| formula | symmetry | case | functional | elastic Debye temperature θD [K] |
|---|---|---|---|---|
| La₂LuYO₆ | P-3m1 | - | SG4 | 291.9 |
| RuSbP | Pmn21 | - | r²SCAN | 469.5 |
| WRh2 | I4/mmm | - | HSE06 | 424.9 |
| MgRbSb | P4/nmm | - | r²SCAN | 196.0 |
| CuZr₃As | Cmcm | - | PBEsol | 288.2 |
| Ni₇Rh | Fm-3m | - | r²SCAN | 498.9 |
| CuCaAs | P-6m2 | - | r²SCAN | 361.8 |
| SnSiGe₂ | Pmm2 | - | PBEsol | 322.6 |
| K₃CsS₂ | P-4m2 | - | r²SCAN | 168.6 |
| CuAg4 | Immm | - | r²SCAN | 207.0 |
| Cs2AgAuSe2 | P-6m2 | - | LDA+SOC | 173.5 |
| AlPdSr₂ | R3m | - | PBEsol | 134.7 |
| InPS₂Se₂ | P1 | - | rev-vdW-DF2 | 200.4 |
| Be₂Si₂P₃Sb | C2 | keeping the Be₂Si₂P₃As lattice | r²SCAN | 579.8 |
| CdSnTe2 | P4/mmm | - | PBEsol | 198.8 |
| RhNb | Pmma | - | r²SCAN | 351.1 |
| K2NaBi | P63/mmc | - | r²SCAN | 165.4 |
| Sn₂PbCaO₆ | Fm-3m | - | SevenNet-l3i5 (machine-learned potential) | 471.0 |
| LiNi₃ | Pmm2 | - | LDA | 468.4 |
| imiterite (HgAg₂S₂) | P2₁/c | - | PBEsol | 164.9 |
| Mg₃BeS₄ | I-42m | keeping the BeCd₃S₄ lattice | PBEsol | 422.2 |
| ScInSe₂ | P4/mmm | - | PBEsol | 227.9 |
| AuSr₂LiO₄ | P4/mmm | - | LDA | 400.3 |
| Lu5BiS4 | Immm | - | PBEsol | 255.5 |
| Ge₃Si₃N₈ | C2 | - | PET-MAD-S 1.6+D3(BJ) (machine-learned potential) | 804.0 |
| Cu₃Rh₅ | Cmmm | keeping the Pt₅Cu₃ lattice | r²SCAN | 338.9 |
| CrAgTe4 | P2/m | - | MACE-MPA-0 (machine-learned potential) | 157.2 |
| B₇AlAs₂Sb₆ | Pm | - | PET-MAD-S 1.6 (machine-learned potential) | 450.2 |
| MgCd₄S₅ | I-4m2 | - | PBEsol | 233.2 |
| In3Al2GaN5P | Cm | - | PET-OMat-S (machine-learned potential) | 434.3 |
| Mo3Pt4Co | Cmm2 | on the lattice of Mo3Ru4Co | r²SCAN | 372.5 |
| FeZr₂Si₂ | C2/m | - | HSE06 | 564.1 |